Computed values

* MoO2 adsorbed on Mo(111): optB88-vdW//rev-vdW-DF2 (remark: the same calculation in rev-vdW-DF2 missed its lab check on binding energies) adsorption Gibbs free energy ΔG_ads(T, p) at T = 200 °C and p = 10 Pa, harmonic approximation -5.80 eV, adsorption Gibbs free energy ΔG_ads(T, p) at T = 300 °C and p = 10 Pa, harmonic approximation -5.51 eV, adsorption Gibbs free energy ΔG_ads(T, p) at T = 400 °C and p = 10 Pa, harmonic approximation -5.22 eV
* Zn(C₂H₅)F/Ru(0001) adsorption system: optB88-vdW//rev-vdW-DF2 (remark: the same calculation in rev-vdW-DF2 missed its lab check on binding energies) adsorption Gibbs free energy ΔG_ads(T, p) at T = 200 °C and p = 10 Pa, harmonic approximation -0.34 eV, adsorption Gibbs free energy ΔG_ads(T, p) at T = 300 °C and p = 10 Pa, harmonic approximation -0.10 eV, adsorption Gibbs free energy ΔG_ads(T, p) at T = 400 °C and p = 10 Pa, harmonic approximation 0.14 eV